Si(001)-2×1 surface without adsorbates, band of the Si-H stretch of SiH bonded to two Cl and Ge (one mode per cell) at the reacting site after the step SiH2Cl2(g) → SiHCl2* + H* (at neighbouring atoms of two dimers in one row (bare Ge and bare Ge)), cell area 2.4 nm²; r2SCAN+rVV10 (remark: the product may have lower forms); average length of the stretching bonds: 1.478 angstrom; bond-parallel Cartesian force constant k∥ between the two bonded atoms: 17.4 eV/Å²
α-cristobalite SiO2(101) surface with 4.9 single silanol groups per nm², band of the O-H stretch of OH bonded to Hf (the 2nd highest in wavenumber of 3 such; one mode per cell) at the reacting site before the step Hf-O-H* + ZrCl4 → Hf-O-ZrCl3* + HCl (earlier: HfCl4 binds at O-H and loses Cl as HCl, then H2O replaces the grafted group's Cl with OH, releasing HCl (three times)), cell area 1.6 nm²; rev-vdW-DF2; average length of the stretching bonds: 0.969 angstrom
amorphous Si3N4 with 4.3 NH2 and 4.3 NH per nm², band of the antisymmetric N-H stretch of NH2 bonded to Si (the higher in wavenumber of 2 such; one mode per cell), 1.2 nm² cell; rev-vdW-DF2 (remark: one small patch, and a learned potential made the glass); average length of the stretching bonds: 1.020 angstrom
AlN(10-10), with one NH2 on each top Al and one H on each top N, band of the N-H stretch of weakly hydrogen-bonded NH bonded to three Al (2 modes per cell) at the reacting site before the step N-H* + HfCl4 → N-HfCl3* + HCl, 0.9 nm² cell; r2SCAN+rVV10; average length of the stretching bonds: 1.029 angstrom; bond-parallel Cartesian force constant k∥ between the two bonded atoms: 36.0 eV/Å²; H-bond length d(H···N): 2.24 angstrom